Simulation summary

Compound  Space group  System  Functional  Remark  Result  experiment
AlB2-type ScB2  P6/mmm  (10-11) surface, 12.8 Å film  PBEsol  -  work function Φ 3.76 eV  ScB2 (P6/mmm): work function 2.8 eV (Richardson value, stabilized emission, thermionic emission)
Li4RuH6  R-3c, #167  -  r²SCAN  -  theoretical widest band gap in the vicinity of the Fermi level 2.831 eV; theoretical E_LUMO − E_HOMO 2.831 eV  -
LaCuCoP2  I-4m2, #119  -  v2-sregTM  -  density of states within about 0.4 eV of the Fermi energy 0.600 states/eV per atom  -
Sn2TeSe6  C2/m, #12  sheet, 2 layers  HSE06+D3  -  VBM depth below vacuum 5.84 eV  -
BaPdRhGe2  I-4m2, #119  neutral vacant Rh site, 25-atom cell, from the pure elements  vdW-DF2  doubtful: it includes the strain energy of another functional's geometry  defect formation energy 1.11 eV  -
CdHgZn3Te5  R3m  -  Stillinger-Weber (force field)  -  elastic stiffness c44 15.98 GPa; ν_VRH 0.326; aggregate compressional wave velocity VP 3.461 km s⁻¹; polycrystalline shear wave velocity 1.758 km s⁻¹; Debye temperature from elastic wave velocities 187.9 K  -
TiSn3S4Te4  Cm, #8  neutral S-on-Sn antisite defect (next to 3 S and 3 Te), 24-atom cell, from the pure elements  HSE06  doubtful: it includes the strain energy of another functional's geometry  defect formation energy 1.29 eV  -
CsLiTeBr6  P312, #149  -  PBEsol  -  atomic volume 37.9 Å^3/atom  -